Calculated properties

Pt (Fm-3m), Cl migration by the interstitial mechanism, at the highest saddle for diffusion in three dimensions, Cl next to 6 Pt by r²SCAN (remark: run without spin, though r2SCAN would give the crystal moments; rough, from a coarse k-mesh) => relaxation volume 26.3 Å³
o-hafnium(IV) oxide (Pca21), Hf-site Si (SiHf), energetically preferred configuration in each charge state by r²SCAN (remark: not checked against measurements) => relaxation volume in charge state 0 -2.8 Å³, biaxial strain coefficient of the formation energy, (001) plane, tensile strain positive, charge state q = 0 5 meV/%, dE_f/dε (uniaxial stress ∥ [100], tensile ε > 0, q = 0) -75 meV/%
MoSi2 (I4/mmm), off-center P on Mo's site by r²SCAN => point-defect relaxation volume from a 225-site supercell calculation 7.0 Å³, separation between the defect atom and its nearest Si neighbour 2.27 angstrom, off-center displacement of the P defect atom 0.73 angstrom, QTAIM charge of the P defect atom -1.43 e
CsCl-type ruthenium monoaluminide, Ru-site Fe (FeRu) by GGA-PBEsol (remark: not checked against measurements) => relaxation volume -1.4 Å³, local moment of the impurity atom 2.0 μ_B, change in total magnetic moment due to the defect 2.1 μ_B, strain derivative of the formation energy under tensile biaxial strain in the (001) plane 20 meV/%, ∂E_form/∂ε for [100] uniaxial loading with free lateral relaxation, tensile strain positive 7 meV/%
ZnO (zinc monoxide), N-vacancy pair (NO–VO), energetically preferred configuration in each charge state by HSE (remark: not checked against measurements) => ΔV_rel (q = +2, EF = EV) 15.3 Å³, charge-state +2 relaxation volume, Fermi level pinned to the conduction band edge 20.4 Å³, change in formation energy per unit tensile biaxial strain in the (001) plane for charge state +2 with the Fermi level at the valence band maximum -169 meV/%, rate of change of the formation energy with uniaxial-stress tensile strain along [100], q = +2, Fermi energy at the valence band edge, lowest value over orientations -63 meV/%, formation energy change per unit tensile strain under [100] uniaxial stress, highest value over orientations, q = +2, EF at the valence band maximum -17 meV/%
wurtzite AlN (P63mc), Mg on Al's site next to interstitial H, in its lowest form at each charge by HSE (remark: not checked against measurements) => ΔV_rel (q = +1, EF = EV) 7.4 Å³, charge-state +1 relaxation volume, Fermi level pinned to the conduction band edge 14.4 Å³, change in formation energy per unit tensile biaxial strain in the (001) plane for charge state +1 with the Fermi level at the valence band maximum -95 meV/%, rate of change of the formation energy with uniaxial-stress tensile strain along [100], q = +1, Fermi energy at the valence band edge, lowest value over orientations -59 meV/%, formation energy change per unit tensile strain under [100] uniaxial stress, highest value over orientations, q = +1, EF at the valence band maximum -21 meV/%
cubic NiSi2 (nickel disilicide) (Fm-3m), Ni-site Pt (PtNi) by r²SCAN (remark: the real crystal may never be dilute in its defects) => point-defect relaxation volume from a 192-site supercell calculation 10.0 Å³, separation between the defect atom and its nearest Si neighbour 2.45 angstrom, QTAIM charge of the Pt defect atom -2.29 e
hcp Ru (P63/mmc), vanadium (V, which isn't a vacancy) on Ru's site next to a vacancy of Ru, in the lowest form on its migration path by GGA-PBEsol (remark: a rival form or path lies close; this method missed its lab check) => relaxation volume -4.5 Å³
Mo (Im-3m), off-center O on Mo's site by r²SCAN => point-defect relaxation volume from a 216-site supercell calculation -3.1 Å³, separation between the defect atom and its nearest Mo neighbour 2.03 angstrom, off-center displacement of the O defect atom 1.30 angstrom, QTAIM charge of the O defect atom -1.20 e
β-gallium sesquioxide (C2/m), Li-Li pair (LiGa–LiGa), energetically preferred configuration in each charge state by r²SCAN (remark: the pair may not be bound; not checked against measurements) => ΔV_rel (q = -3, EF = EV) 5.4 Å³, charge-state -3 relaxation volume, Fermi level pinned to the conduction band edge -16.3 Å³
Si (elemental silicon), As-In pair (AsSi–InSi), energetically preferred configuration in each charge state by DD-r2SCAN => relaxation volume in charge state 0 13.4 Å³, biaxial strain coefficient of the formation energy, (001) plane, tensile strain positive, charge state q = 0 -105 meV/%, lowest slope of formation energy vs. tensile strain among defect orientations, uniaxial stress along [110], charge 0 -51 meV/%, rate of change of the formation energy with uniaxial-stress tensile strain along [110], q = 0, highest value over orientations -47 meV/%
GaN (gallium mononitride), As-vacancy pair (AsN–VN), energetically preferred configuration in each charge state by DD-r2SCAN (remark: not checked against measurements) => ΔV_rel (q = -1, EF = EV) 15.1 Å³, charge-state -1 relaxation volume, Fermi level pinned to the conduction band edge 9.1 Å³, change in formation energy per unit tensile biaxial strain in the (001) plane for charge state -1 with the Fermi level at the valence band maximum -206 meV/%, rate of change of the formation energy with uniaxial-stress tensile strain along [100], q = -1, Fermi energy at the valence band edge, lowest value over orientations -123 meV/%, formation energy change per unit tensile strain under [100] uniaxial stress, highest value over orientations, q = -1, EF at the valence band maximum 37 meV/%